Calculated properties

UTi3Tc4 in Pmmm by r²SCAN -> bulk modulus 204 GPa
CaPdIn in P-62m by r²SCAN -> bulk modulus 69 GPa
Ac4Ir2Cl in R-3m by r2SCAN+D4 -> bulk modulus 37 GPa
KV₂I₆ in P3̄1m by r²SCAN -> bulk modulus 14 GPa
CoV₂S₄ in C2/m by r²SCAN -> bulk modulus 80 GPa
SrPt₆As₂ in Pa3̄ by r²SCAN -> bulk modulus 164 GPa
AgCdF3 in R3c by r2SCAN+rVV10 -> bulk modulus 61 GPa
Ta₆Zn₇ in R3̄m by r²SCAN -> bulk modulus 180 GPa